DFT results

formula  space group  case  method  remark  result  lab value
cubic BaTiO3  Pm-3m  -  PBEsol  -  computed E_g 1.71 eV  band gap = 3.41 eV (thermal gap from high-temperature equilibrium conductivity (above 600 C), conductivity minimum vs PO2)
GaAl2AsSb2  Imm2  under an applied pressure of 1.5 GPa  MACE-MPA-0 (machine-learned potential)  without LO-TO splitting  highest phonon wavenumber at q = 0 (without LO–TO splitting) 330 cm-1  -